Simulation summary

With r2SCAN meta-GGA, we obtain for CoPd₂O₂ [P-3m1] a maximum local magnetic moment of 0.54 Bohr magnetons, a magnetisation μ0M of 0.30 T, an absolute spin polarisation at the Fermi level of 11 % and a lowest energy among non-FM spin configurations, referenced to FM of 36.1 meV per magnetic atom.
Calculations on Mg2ZrO3 [R-3] with r2SCAN meta-GGA (remark: the magnetic order is undecided) yield a maximum local magnetic moment of 0.12 Bohr magnetons, a magnetisation μ0M of 0.06 T and an absolute spin polarisation at the Fermi level of 100 %.
With r2SCAN meta-GGA, we obtain for Mg₇Zn₂Fe₂₁O₃₉N [Cm] a maximum local magnetic moment of 3.92 Bohr magnetons, a magnetisation μ0M of 1.01 T and a lowest energy among non-FM spin configurations, referenced to FM of -169 meV per magnetic atom.
With r2SCAN+U, we obtain for ZrTiO₃ [Cc] (remark: the magnetic order is undecided) a maximum local magnetic moment of 1.19 Bohr magnetons, a magnetisation μ0M of 0.10 T and a lowest energy among non-FM spin configurations, referenced to FM of -15 meV per magnetic atom.
Calculations on Y₂ZnRuO₆ [P2₁/m] with r2SCAN meta-GGA (remark: the magnetic order is undecided) yield a maximum local magnetic moment of 1.17 Bohr magnetons, a magnetisation μ0M of 0.19 T and a lowest energy among non-FM spin configurations, referenced to FM of 0.0 meV per magnetic atom.
With r2SCAN meta-GGA, we obtain for Co3Pd5 [P4/mmm] a maximum local magnetic moment of 2.25 Bohr magnetons, a magnetisation μ0M of 0.84 T, an absolute spin polarisation at the Fermi level of 62 % and a lowest energy among non-FM spin configurations, referenced to FM of 18 meV per magnetic atom.
Calculations on Y₂Mn₂O₃S₂ [I4/mmm] with r2SCAN meta-GGA yield a maximum local magnetic moment of 3.78 Bohr magnetons, a magnetisation μ0M of 0.00 T and a lowest energy among non-FM spin configurations, referenced to FM of -254.8 meV per magnetic atom.
Calculations on Ca₄SiO₂ [I4/mmm] with r2SCAN meta-GGA (remark: the magnetic order is undecided) yield a maximum local magnetic moment of 0.26 Bohr magnetons, a magnetisation μ0M of 0.03 T and an absolute spin polarisation at the Fermi level of 29 %.
Calculations on PbFeO(BO₃) [Pnma] with r2SCAN+U+rVV10 yield a maximum local magnetic moment of 3.95 Bohr magnetons, a magnetisation μ0M of 0.00 T and a lowest energy among non-FM spin configurations, referenced to FM of -39 meV per magnetic atom.
With r2SCAN meta-GGA, we obtain for RuIrO₃ [Pm] a maximum local magnetic moment of 0.57 Bohr magnetons and a magnetisation μ0M of 0.00 T.
With r2SCAN meta-GGA, we obtain for FeRh₇Be₄Al₄ [P-43m] (remark: the magnetic order is undecided) a maximum local magnetic moment of 2.79 Bohr magnetons, a magnetisation μ0M of 0.17 T, an absolute spin polarisation at the Fermi level of 61 % and a lowest energy among non-FM spin configurations, referenced to FM of 3 meV per magnetic atom.
With r2SCAN meta-GGA, we obtain for Ti₃Pt₅ [Amm2] a maximum local magnetic moment of 0.36 Bohr magnetons, a magnetisation μ0M of 0.00 T, an absolute spin polarisation at the Fermi level of 0.00 % and a lowest energy among non-FM spin configurations, referenced to FM of -4.5 meV per magnetic atom.
Calculations on NaFeCuAsTe [P3m1] with r2SCAN meta-GGA yield a maximum local magnetic moment of 3.28 Bohr magnetons, a magnetisation μ0M of 0.00 T and a lowest energy among non-FM spin configurations, referenced to FM of -297 meV per magnetic atom.
With r2SCAN+U, we obtain for LiCrB₂O₄F₂ [C2/c] a maximum local magnetic moment of 2.40 Bohr magnetons, a magnetisation μ0M of 0.00 T and a lowest energy among non-FM spin configurations, referenced to FM of -29.4 meV per magnetic atom.
With r2SCAN+rVV10, we obtain for CrIr₂O₇ [Cmc2₁] (remark: the magnetic order is undecided) a maximum local magnetic moment of 0.64 Bohr magnetons, a magnetisation μ0M of 0.03 T, an absolute spin polarisation at the Fermi level of 20 % and a lowest energy among non-FM spin configurations, referenced to FM of 4 meV per magnetic atom.
With r2SCAN meta-GGA, we obtain for FeSn₂Ge [Cmcm] a maximum local magnetic moment of 2.20 Bohr magnetons, a magnetisation μ0M of 0.00 T, an absolute spin polarisation at the Fermi level of 0.00 % and a lowest energy among non-FM spin configurations, referenced to FM of -90 meV per magnetic atom.